With PET-OMat-S (machine-learned potential), we obtain for monoclinic As$_{5}$In$_{8}$Sb$_{3}$ (Pm, no. 6) (-1.5% (100) biaxial strain) a strain energy of 3.922 meV atom⁻¹ and an average in-plane stress (tensile positive) of -1.294 GPa.
Calculations on Ti4CdSnC2 (P-6m2) with TPSS yield a density of electronic states g(E) within roughly 0.2 eV on either side of the Fermi level of 0.386 states/eV per atom.
Calculations on monoclinic IrMn (C2/m, no. 12) (+1.5% (001) biaxial strain) with PET-OMat-S (machine-learned potential) yield a strain energy of 4.608 meV atom⁻¹ and an average in-plane stress (tensile positive) of 2.990 GPa.
With EAM (force field), we obtain for Fe9CoPd2 (P4/mmm) a K$_{0}$ of 181 GPa.